Computed values

## V_O with 2 added F near the m-HfO2(001)/a-SiO2 interface, 0.2 Å into the monoclinic HfO2 from interface 1
TASK results
remark: one site in one model; includes a wider rearrangement of the stack; the same calculation in HSE06 missed its lab check
(0/-2) charge transition level above the VBM of monoclinic HfO2: 5.20 eV